crystal & system & method & remark & Xe 3d5/2 binding energy (referenced to the vacuum level of the adsorbate-free surface, calibrated to one measured line) [eV] \\
\hline
adsorbate-free Si(100) with buckled Si-Si dimers in a p(2×2) arrangement & Xe atom (no bond to the surface) of reacted XeF2 (split into Xe (with no bond to the surface) and 2 × F (on Si)), 0.85 nm⁻² coverage & PBEsol ΔSCF on r²SCAN+rVV10 geometries & its lab check passed, but had no case like this; other products may be lower & 675.27 \\